Q: What does r2SCAN+rVV10 give for hexagonal AuSn(10-11) on tetragonal Sr$_{4}$P$_{2}$O(001) (remark: this method failed a lab check: work of separation)?
A: The work of separation is 1.35 J/m².

Q: What does DFT (r2SCAN) give for Cr$_{3}$FeAs$_{4}$ in No. 10?
A: The bulk modulus is 100 GPa.

Q: What does r2SCAN+rVV10 give for bilayer NbSe2Br2 (group 12) (remark: this method failed a lab check: work of separation)?
A: The work of separation is 0.234 J/m².

Task: estimate the r2SCAN+rVV10 result for tetragonal magnesium fluoride (110) on trigonal zirconium diselenide (0001).
Answer: work of separation 0.237 J/m², shortest distance across 2.99 Å and interface dipole 0.135 eV